{"compound": "Re4Al11", "space_group": "P-1", "system": "Ge substituting for Al (site 2 of 6), 9.09% Ge", "method": "r2SCAN meta-GGA", "average DOS within approximately ±0.4 eV of the Fermi level [states/eV per atom]": 0.094}
{"compound": "orthorhombic Ti3AlB4", "space_group": "Pmmm", "system": "substitutional In on the Al site (In_Al), 1 out of 4", "method": "DFT-LDA", "average DOS within approximately ±0.4 eV of the Fermi level [states/eV per atom]": 0.451}
{"compound": "Sc2Pt5Ge", "space_group": "Pbam", "system": "Lu substituting for Sc, 1 in 8", "method": "r2SCAN meta-GGA", "average DOS within approximately ±0.4 eV of the Fermi level [states/eV per atom]": 0.514}
{"compound": "triclinic Pd3Sn4", "space_group": "P-1", "method": "HSE06 hybrid DFT", "average DOS within approximately ±0.4 eV of the Fermi level [states/eV per atom]": 0.319}
{"compound": "orthorhombic MoP2 (molybdenum diphosphide)", "space_group": "Cmc2_1", "system": "substitutional Cr on the Mo site (Cr_Mo), 1 out of 12", "method": "r2SCAN+rVV10", "average DOS within approximately ±0.4 eV of the Fermi level [states/eV per atom]": 0.169}
{"compound": "tetragonal SrPd2InSi", "space_group": "P4/nmm", "method": "DFT (PBEsol)", "average DOS within approximately ±0.4 eV of the Fermi level [states/eV per atom]": 0.534}
{"compound": "BaYZn2Ge2", "space_group": "P63/mmc", "system": "neutral H interstitial, 36-atom cell", "method": "r2SCAN meta-GGA", "average DOS within approximately ±0.4 eV of the Fermi level [states/eV per atom]": 0.427}
{"compound": "AcCoOsO6", "space_group": "P312", "system": "neutral H interstitial, 27-atom cell", "method": "DFT (PBEsol)", "average DOS within approximately ±0.4 eV of the Fermi level [states/eV per atom]": 0.454, "spin polarization around the Fermi energy [%]": 23.59, "net spin magnetisation per cell [μ_B]": 5.857, "maximum site-projected spin moment [μ_B]": 1.026}
{"compound": "orthorhombic Ta3Cr2Mn", "space_group": "Cmmm", "method": "mBEEF", "average DOS within approximately ±0.4 eV of the Fermi level [states/eV per atom]": 0.822}
{"compound": "tetragonal Ti5In2Sb", "space_group": "I4/mmm", "method": "GAM", "average DOS within approximately ±0.4 eV of the Fermi level [states/eV per atom]": 0.983}
{"compound": "monoclinic BaSb3", "space_group": "C2/m", "system": "substitutional Si on the Sb site (Si_Sb) (3-fold site), 1 out of 24", "method": "N12", "average DOS within approximately ±0.4 eV of the Fermi level [states/eV per atom]": 0.214}
{"compound": "cubic SrPdAg4", "space_group": "F-43m", "method": "DFT (PBEsol)", "remark": "doubtful: the average over energy may be far from the value at the Fermi level itself, and can even change the other way", "average DOS within approximately ±0.4 eV of the Fermi level [states/eV per atom]": 0.292}